Simulation summary

trigonal CdHgZnS3 [P3m1, trigonal], (0001) biaxial strain, ε = +1% by DFT (PBE) → volume 25 Å³ per atom
Pb5S3Te2 [R-3m], +1.6% biaxial strain in the (0001) plane by DFT (PBEsol) → volume 29 Å³ per atom
SiCO4 [P21] by WC → mean electron effective mass 0.82 electron masses
InGa3Se3S [P3m1], at 6 GPa by LDA (VWN) → computed band gap 0.6 eV
zinc-blende CdSe, at p = 4 GPa by PBEsol+D3(BJ) → computed smallest direct gap 0.848 eV [experiment: CdSe (sphalerite, F-43m) at ambient pressure: band gap = 1.7 eV (300 K, direct)]
cubic ordered Ba0.5Sr0.5Zr0.5Ti0.5O3 [F-43m, cubic], (001) biaxial strain, ε = -1% by rigid-ion Morse (force field) → volume 13 Å³ per atom
orthorhombic Cu2FeGeS4 [Fmm2, orthorhombic] by DFT (PBE) → lattice constant a 7.526 Å, lattice constant b 7.527 Å, lattice constant c 10.59 Å, density 4.248 g/cm³, mean distance to the nearest neighbour 2.298 Å, shortest distance from Fe to its first shell of neighbours 2.297 Å [experiment: Cu2FeGeS4 (tetragonal, I-42m): density = 4.25 g/cm³ (experimental density)]
tetragonal Ga3AsSb2 [I-4m2, tetragonal], (001) biaxial strain, ε = -1.5% by DFT (PBEsol) (remark: doubtful) → energy relative to the unstrained cell 3.744 meV/atom